Calculations on the reaction [CHO2]* + HfCp(NMe2)3 → NMe2* + [CHO2]Hf(C5H5)(NMe2)2 (HfCp(NMe2)3 = (cyclopentadienyl)tris(dimethylamido)hafnium) at a full inhibitor layer of HCOOH (bound by HCOOH + OH* → CHO2* + H2O; 4.1 per nm²), less one molecule per cell, on a-SiO2 (4.1 OH/nm²) (1.45 nm² surface unit cell, gas-phase pressure of 10 Pa) with transition-state theory on rev-vdW-DF2//r2SCAN+rVV10 (remark: not checked against measurements; from a constrained structure, not a true saddle; one patch of a glass that a learned potential made; the slab has a lower form; with estimated vibrations) yield a decadic logarithm of the rate coefficient in s⁻¹ for reaction out of the adsorbed state at 250 °C of 1.9.